First-principles data

KInH in R3̄m, neutral vacant In site, 24-atom supercell by r2SCAN -> mean outward relaxation of the nearest neighbours around the defect 0.363 Å, max. displacement of host atoms 0.410 Å
LiFeTi₂O₆ in R3, neutral Li-on-Ti antisite (6-fold site), 40-atom supercell by r2SCAN (remark: not the ground state) -> mean outward relaxation of the nearest neighbours around the defect 0.150 Å, max. displacement of host atoms 0.208 Å
Rb₂PdBr₄Cl₂ in I4/mmm, neutral Pd-on-Br antisite, 36-atom supercell by r2SCAN -> mean outward relaxation of the nearest neighbours around the defect -0.079 Å, max. displacement of host atoms 0.326 Å
TiFePt₂ in P4/mmm, neutral Fe-on-Ti antisite, 32-atom supercell by r2SCAN (remark: doubtful) -> mean outward relaxation of the nearest neighbours around the defect -0.009 Å, max. displacement of host atoms 0.040 Å
Ge₇SSe₂Te₄ in Cm, neutral vacant Se site (6-fold site), 42-atom supercell by r2SCAN -> mean outward relaxation of the nearest neighbours around the defect -0.066 Å, max. displacement of host atoms 0.305 Å
MgSn₂O₃ in Pmmn, neutral vacant Mg site, 24-atom supercell by r²SCAN+D3(BJ) -> mean outward relaxation of the nearest neighbours around the defect 0.269 Å, max. displacement of host atoms 1.171 Å
ordered ScTe₀.₂₅Se₀.₇₅ in Pmmm, neutral vacant Sc site (site 3 of 3), 32-atom supercell by r2SCAN -> mean outward relaxation of the nearest neighbours around the defect -0.025 Å, max. displacement of host atoms 0.107 Å
TaNb₃As₂P₂ in C2, neutral vacant P site, 32-atom supercell by r2SCAN -> mean outward relaxation of the nearest neighbours around the defect 0.029 Å, max. displacement of host atoms 0.059 Å
TaW3S2Se6 in Pm, neutral Se vacancy (site 3 of 6), 24-atom cell by r²SCAN+rVV10 -> mean outward relaxation of the nearest neighbours around the defect -0.193 Å, max. displacement of host atoms 0.247 Å
PH4Br in P4/nmm, neutral Br vacancy, 48-atom cell by r²SCAN+D3(BJ) -> mean outward relaxation of the nearest neighbours around the defect -0.105 Å, max. displacement of host atoms 0.107 Å
MgPtSn in F-43m, neutral Mg vacancy, 24-atom cell by r2SCAN -> mean outward relaxation of the nearest neighbours around the defect 0.043 Å, max. displacement of host atoms 0.048 Å
Pt5S2Se3Te5 in P3m1, neutral Se-on-Pt antisite (site 2 of 5), 60-atom cell by r²SCAN+D3(BJ) -> mean outward relaxation of the nearest neighbours around the defect 0.161 Å, max. displacement of host atoms 0.214 Å